We ran r²SCAN+rVV10 on Ru5Sc4Ta(105) surface (P4/mmm, tetragonal) and found that its work function is 4.24 eV.

We ran r²SCAN on OScSn(102) surface (P4/nmm, tetragonal) and found that its work function is 4.04 eV.

We ran r²SCAN on CuSi2Y(111) surface (Cmcm, orthorhombic) and found that its work function is 3.82 eV.

We ran r²SCAN on Heusler AlCo2Hf(331) surface and found that its work function is 3.86 eV.

When Se2Y3(01-15) surface (R-3m, rhombohedral) is calculated with r²SCAN, the work function is 2.96 eV.

We ran r²SCAN on the (311) surface of CaHfIr2 (Fm-3m) and found that its work function is 2.86 eV.

When B2N4Nd3(110) surface (Immm, orthorhombic) is calculated with PBEsol, the work function is 2.58 eV.

We ran r²SCAN on BiSc2Te(210) surface (Pbcm, orthorhombic) and found that its work function is 4.16 eV.